## orthorhombic Bi2OSe2 (Cmc2_1, No. 36)
PBEsol results
hole mass (harmonic mean over directions): 0.623 m_e
shear modulus (Hill average): 21.51 GPa
Young's modulus (Hill average): 55.75 GPa
Poisson's ratio (Hill average): 0.296
longitudinal speed of sound in a polycrystal: 3.006 km/s